Calculated properties

When La2CoGaO6 (space group R-3) is calculated with PBEsol, the formation energy is -2.54 eV per atom.
We ran r2SCAN on TaNb₂O₃ (space group #123) and found that its formation energy is -2.20 eV per atom.
When AlZrF₇ (space group #67) is calculated with r2SCAN, the formation energy is -3.93 eV per atom.
When SrLu₂Pd₃ (space group #123) is calculated with r2SCAN, the formation energy is -0.83 eV per atom.
We ran r2SCAN on BaTiO₃ (space group #100) and found that its formation energy is -3.41 eV per atom. In the lab, BaTiO3 (α) shows a formation enthalpy of -1651.8 kJ/mol (298 K).
When Na₂MgP (space group #129) is calculated with PBEsol, the formation energy is -0.42 eV per atom.
We ran r²SCAN+rVV10 on Zr3C2Bi2 (space group R-3m) and found that its formation energy is -0.81 eV per atom.
We ran r2SCAN on NbCd3 (space group Pm-3m) and found that its formation energy is 0.10 eV per atom.